Calculated properties

When the (0001) surface plane of hcp Co (P6_3/mmc, No. 194) (13.9 Å slab) is calculated with DFT (PBEsol), the surface energy is 2.52 J/m^2. When Co (β (HCP), P63/mmc) is measured, the mean surface energy is 2.1 J/m².
When the (100) surface of MnCo5Zn2 (I4/mmm) (4.0 Å film) is calculated with r2SCAN meta-GGA, the surface energy is 1.74 J/m^2.
We ran DFT (PBEsol) on Li substituting for Na in NaNiSO4F (C2/c) (1 in 4) (remark: not the ground state) and found that its M_tot per cell is 8 μ_B and its maximum local spin moment is 1.637 μ_B.
We ran DFT (PBEsol) on the (110) surface of ZrNbO4 (I41md) (7.2 Å film) and found that its work function is 4.18 eV.
We ran r²SCAN+D3(BJ) on B1 Bi1 O3 (P2_1/c, No. 14) and found that its formation energy is -2.01 eV atom⁻¹.
We ran HSE12 on the (110) surface of La2ZnIn (P4/mmm) (13.3 Å film) (remark: doubtful: it includes the strain energy of another functional's geometry) and found that its surface energy is 0.89 J/m^2.
When W substituting for Zr in Co2ZrSi2 (I4/mmm) (1 in 5) is calculated with optB88-vdW, the average DOS within approximately ±0.4 eV of the Fermi level is 0.585 states/eV per atom.
We ran HSE06 hybrid DFT on TaCo4Al3 (I4/mmm) and found that its calculated band gap is 0.00 eV.